DFT results

orthorhombic Ir1 O5 Sr2 (Pnma) was studied in r2SCAN, where its shortest Ir–O bond length equals 1.86 Å and its shortest Sr–O bond length equals 2.45 Å.

Within r2SCAN, monoclinic Ag2 B2 S3 Se1 (C2) is found to have a shortest B–S bond length of 1.93 Å, a shortest B–Se bond length of 2.12 Å and a shortest Ag–S bond length of 2.53 Å.